Simulation summary

[PBEsol+D3] TeAsCl in P3m1, #156: V/N = 25.9 Å³/atom
[DFT-PBEsol] CdZnTe2 in P3m1: V/N = 31.1 Å³/atom